{"formula": "reaction Ir(chd)* → Ir(cyclo[CH2CHCHCHCHCH])* + H* on Ir(111)", "case": "chd: 1,3-cyclohexadiene", "xc": "rev-vdW-DF2", "remark": "this method puts whole depositions too far uphill", "reaction energy E_rxn, non-interacting separate adsorbates [eV]": -0.08}